TaMnAu6 in C2/m
functional: PET-OMat-S (machine-learned potential)
Hill-averaged shear modulus GH: 36.54 GPa
Hill-averaged Young's modulus: 101.1 GPa
Poisson's ratio (Voigt–Reuss–Hill average): 0.383
isotropic aggregate VP: 3.384 km s⁻¹
isotropic aggregate VS: 1.472 km s⁻¹
ΘD (elastic): 190.8 K

Ca-Ni compound Ca2Ni3 in P-3m1
functional: hybrid DFT (HSE06)
elastic stiffness constant C33: 49.74 GPa
elastic stiffness constant C44: 7.82 GPa
Poisson's ratio (Voigt–Reuss–Hill average): 0.286